delafossite ScCuO$_{2}$ (R$\bar{3}$m), Al replacing Sc (AlSc), substituted fraction x = 1/7 | WC (remark: doubtful: it includes the strain energy of another functional's geometry) | energy of substitution 1.70 eV